crystal  system  method  remark  ¹⁷O quadrupole coupling C_Q (eQV_zz/h) [MHz]
amorphous-phase InGaZnO$_{4}$  O atom (bonded to 1 Ga and 2 Zn; 2.84 Å from the defect) at an O vacancy (charge 0; the missing O was bonded to 2 In, 1 Ga and 1 Zn; nearest metals In at 1.8 Å, Zn at 1.9 Å, Ga at 2.2 Å, In at 2.7 Å and Zn at 3.2 Å)  HSE06 on r2SCAN geometries  such values missed their lab check; a learned potential made the glass  5.77